- GeO (Pca2₁, No. 29), 2D form, 1-layer slab: TM IP 5.93 eV
- BiF₂Cl (Cmcm, No. 63), (001) facet, slab thickness = 14.3 Å: HSEsol IP 8.90 eV
- MgAs2O6 (P-31m), (11-20) surface, 9.6 Å film: PBEsol+D3(BJ) IP 7.64 eV
- Ca₄AlSn₃ (I4/mcm, No. 140), (101) facet, slab thickness = 10.6 Å: GGA-PBEsol IP 3.36 eV
- Rb2CaZn2Se4 (C2/m), (010) surface, 6.2 Å film: GGA-PBEsol IP 3.53 eV
- SrMg₂I₆, substitutional chlorine on the iodine site (next to 2 Mg and 1 Sr) in a sheet, 1 out of 18: r²SCAN IP 6.83 eV
- TiMo₂S₃Se₃ (Cm, No. 8), 2D form, 2 layers thick: HSE06+D3 (remark: doubtful) IP 6.25 eV
- Ti₂TeSe₆ (C2/m, No. 12), 2D form, 3 layers thick: MS-B86bl IP 5.20 eV
- ZrW₂O₈, 2D form: r²SCAN IP 9.32 eV
- ordered CdS₀.₅Se₀.₅ (I4₁/amd, No. 141), (110) facet, slab thickness = 3.9 Å: HSE06 (remark: doubtful: this k-mesh is coarse for a metal) IP 5.85 eV
- RbK₂P (Fm3̄m, No. 225), (110) facet, slab thickness = 11.2 Å: MS1 IP 2.32 eV
- Pb₄CdS₅ (I4/m, No. 87), (001) facet, slab thickness = 8.8 Å: MS-PBEl IP 4.59 eV
- LiCdBO3 (P-1), (110) surface, 4.4 Å film: HSEsol IP 6.48 eV
- CuBi₃O₆ (P2/m, No. 10), (110) facet, slab thickness = 12.6 Å: HSE06 IP 5.95 eV
- InGa2BAs4 (Cm), (010) surface, 5.9 Å film: LDA IP 5.22 eV
- Cd₂HgTe₃ (Pmn2₁, No. 31), (100) facet, slab thickness = 6.9 Å: optB88-vdW IP 5.25 eV